Simulation summary

Within DFT-r2SCAN, CaGaAs (calcium gallium arsenide) (space group Cmcm) is found to have an intensity reflection coefficient at 450 nm of 45 %, an intensity reflection coefficient at 550 nm of 39 %, an intensity reflection coefficient at 633 nm of 37 % and an intensity reflection coefficient at 650 nm of 37 %.
CmSiBO5 (space group P31) was studied in DFT-r2SCAN, where its principal EFG component Vzz at the Si site equals 4.09 ×10²¹ V/m², its asymmetry parameter η of the Si EFG tensor equals 0.97, its principal EFG component Vzz at the B site equals 0.61 ×10²¹ V/m², its asymmetry parameter η of the B EFG tensor equals 0.83, its magnitude of the B quadrupole coupling constant equals 0.596 MHz and its frequency of the uppermost B NQR line equals 0.330 MHz.
Ba2NiC2 (barium nickel carbide) (space group P-3m1) was studied in DFT-r2SCAN, where its elastic tensor component C11 equals 70.4 GPa, its elastic tensor component C12 equals 35.0 GPa, its elastic tensor component C13 equals 19.2 GPa, its elastic tensor component C33 equals 294 GPa, its elastic tensor component C44 equals 10.1 GPa and its elastic tensor component C14 equals -4.2 GPa.
Within DFT-r2SCAN, the W-Ru compound WRu3 (space group Imm2) is found to have a principal EFG component Vzz at the W site of 6.71 ×10²¹ V/m² and an asymmetry parameter η of the W EFG tensor of 0.92.
Ag2NbV2S6 (silver niobium vanadium sulfide) (space group P-1) was studied in DFT-r2SCAN, where its n-type DOS effective mass equals 3.2 m₀, its effective density of states at the conduction band edge at 300 K equals 1.4e+20 cm^-3, its gap to the next-higher conduction band in the same spin channel equals 0.01 eV, its effective mass (holes) equals 1.4 m₀, its valence band DOS mass equals 1.3 m₀ and its Nv at 300 K equals 3.6e+19 cm^-3.
Within DFT-HSE06, Li3CrNp2Se6 (space group C2/m) is found to have a calculated Eg of 0.84 eV.
Within DFT-r2SCAN, Zr7PS12 (space group R-3) is found to have a plasma frequency of 1.65 eV, an RMS Fermi velocity of 2.88 ×10⁵ m/s, a λ × ρ0 of 55.0 ×10⁻¹⁶ Ω m², a minimum plasma energy ħω_p of 1.53 eV, a plasma frequency along the direction where it is highest of 1.70 eV and a resistivity–mean free path product along the best axis of 51.6 ×10⁻¹⁶ Ω m².
Within DFT-r2SCAN, Sc5As4Se (space group I4/m) is found to have an elastic shear modulus of 63.2 GPa, a tensile modulus of 154 GPa, a Poisson ratio (ν) of 0.22, a ρ of 4.89 g cm⁻³, a bulk modulus of 91.6 GPa and an AU of 0.34.
Within r2SCAN+rVV10, Rb2KOBr (space group P4/mmm) is found to have a NN K–O separation of 2.57 Å, a NN Rb–O separation of 2.72 Å and a NN Rb–Br separation of 3.74 Å.
Sc3RhAl3Sn2 (space group P-62m) was studied in DFT-r2SCAN, where its elastic shear modulus equals 64.2 GPa, its tensile modulus equals 157 GPa, its Poisson ratio (ν) equals 0.22, its ρ equals 5.28 g cm⁻³, its bulk modulus equals 94.0 GPa and its AU equals 0.18.
Cu2AlF6 (space group Pnnm) was studied in DFT-HSE06, where its calculated Eg equals 0.52 eV.
Within DFT-r2SCAN, the Ni-Pd-Ga compound NiPdGa (space group Pnma) is found to have an unscreened free-carrier plasma energy ħω_p of 4.06 eV, a minimum principal-axis bare plasma energy ħω_p,min of 2.90 eV, an energy of the lowest plasmon mode of 14.16 eV, a localised surface plasmon Q factor (−ε1/ε2) for 633 nm light of 0.31, a total solar absorptance of an opaque surface of 39 % and a luminous transmittance of a 10 nm thick film of 28 %.